Calculated properties

gaseous InMe(PH3), name: methyl(phosphine)indium | B2GP-PLYP-D3(BJ)//ωB97X-D3(BJ) (remark: not checked against measurements) | first vertical ionization energy 7.10 eV | adiabatic ionization energy 6.78 eV